Computed values

Q: What does r²SCAN molecular dynamics give for a PKA on the Ga sublattice of As2 Ga1 In1 (CuAu-type ordered zincblende, As_4 first-neighbour shell, 144 atoms, T = 0 K, direction about 3° from [001] and 55° to the closest bond, passing 1.9 Å from the As atom 4.6 Å ahead, one MD run with a 14.3 eV recoil)?
A: The PKA displacement magnitude Δr(t = 652.35 fs) is 5.55 Å.